With the filling of voids (r²SCAN), we obtain for LiTaTeO6 (R3) (element: Cu) a copper uptake in atoms per formula unit of 1.

Calculations on Al2 Cu2 S3 Se1 (C2) (element: Cu) with the filling of voids (r²SCAN) yield a copper uptake in atoms per formula unit of 2.